At the RPA@r2SCAN level, GeTi2Zn (No. 123) shows a ΔHf of -0.4 eV atom⁻¹.
According to r2SCAN, LaGaSi (C2/m) has a ΔHf of -0.6 eV atom⁻¹.